When NbMnNi4 (space group C2/m) is calculated with r²SCAN, the plasma frequency is 2.82 eV, the rms Fermi velocity ⟨v_F²⟩^(1/2) is 2.75 ×10⁵ m/s, the electrical resistivity times electron MFP is 18.5 ×10⁻¹⁶ Ω m², the min. plasma freq. is 1.99 eV, the maximum plasma energy ħω_p is 3.71 eV and the best-axis ρλ is 10.1 ×10⁻¹⁶ Ω m².
When Ba₅LaS₆ (space group C2/m) is calculated with r²SCAN+rVV10, the plasma frequency is 2.37 eV, the rms Fermi velocity ⟨v_F²⟩^(1/2) is 5.30 ×10⁵ m/s, the electrical resistivity times electron MFP is 47.7 ×10⁻¹⁶ Ω m², the min. plasma freq. is 2.20 eV, the maximum plasma energy ħω_p is 2.65 eV and the best-axis ρλ is 39.3 ×10⁻¹⁶ Ω m².
When AsHfTi₂ (space group Cmcm) is calculated with r²SCAN, the plasma frequency is 2.62 eV, the rms Fermi velocity ⟨v_F²⟩^(1/2) is 2.81 ×10⁵ m/s, the electrical resistivity times electron MFP is 21.5 ×10⁻¹⁶ Ω m², the min. plasma freq. is 1.64 eV, the maximum plasma energy ħω_p is 3.86 eV and the best-axis ρλ is 10.1 ×10⁻¹⁶ Ω m².
When Co₃Ir₃Nb₂ (space group P-6m2) is calculated with r²SCAN, the plasma frequency is 3.06 eV, the rms Fermi velocity ⟨v_F²⟩^(1/2) is 3.14 ×10⁵ m/s, the electrical resistivity times electron MFP is 19.8 ×10⁻¹⁶ Ω m², the min. plasma freq. is 2.81 eV, the maximum plasma energy ħω_p is 3.17 eV and the best-axis ρλ is 19.7 ×10⁻¹⁶ Ω m².